First-principles data

Compound  System  Theory  Remark  Adsorption energy of the intact molecule, negative when bound [eV]
clean tungsten (110) surface  tricarbonyl(trimethylenemethane)ruthenium adsorbed on a full inhibitor layer of acetic acid (bound by AcOH → C2H3O2* + ½ H2; 7.4 per nm²), 1.48 nm² periodic slab model  r²SCAN+rVV10  not checked against measurements  -0.40